{"compound": "tetragonal ordered Sr2Sb0.5As0.5", "space_group": "No. 123", "method": "r2SCAN+rVV10", "NN Sr–As separation [angstrom]": 3.23, "NN Sr–Sb separation [angstrom]": 3.35}
{"compound": "trigonal Ni10SnP3", "space_group": "No. 164", "method": "r2SCAN meta-GGA", "N(EF) including spin-orbit coupling [per eV per atom]": 0.32}